Simulation summary

the aqueous conversion of [Ni(HO2)(H2O)5]⁺ (octahedral, triplet, ligand bound by 1 O, protonated at O) to [Ni(HO2)(H2O)4]⁺ (square pyramidal, triplet, ligand bound by 1 O, protonated at O), balanced by liquid water; ligand, in any protonation state: peroxide by r²SCAN-D4/SMD//B3LYP-D4 with no outer waters (remark: not checked against measurements) => standard Gibbs energy change at 25 °C 20.4 kJ mol⁻¹
ZrO2 (space group #137), Ir at the Zr position, chemical potentials referenced to the elemental phases by r²SCAN with HSE06 band edges (remark: not checked against measurements) => midgap formation energy 10.34 eV, favoured charge state with the Fermi energy at the middle of the band gap 0.00 e